Within r2SCAN, Ba2Pd6ZnIn intermetallic [R-3, #148] is found to have an absorption of a small sphere in water (400 to 700 nm) of 20 μm²/μm³ and an absorption of a small sphere in water (700 to 1350 nm) of 6.4 μm²/μm³.